DFT results

r²SCAN predicts that Ca5B3O9F (space group Cm) (remark: without LO-TO splitting) has a maximum zone-center phonon frequency (no LO-TO splitting) of 1342 cm-1.
HSE06 predicts that ordered Cd0.6Zn0.4Se0.6S0.2Te0.2 (space group Cm) (+2% strain along the [010] axis, no transverse cell relaxation) has a lowest ω_opt(Γ) (< 0 if imaginary) of 37.25 cm-1.